We ran r2SCAN+rVV10 on the (111) face of potassium tetrabromoplatinate (P4/mmm) (Br-terminated, with K<sub>2</sub>PtBr<sub>2</sub> beneath) and found that its direction-averaged surface stress (tensile positive) is 0.2 N/m.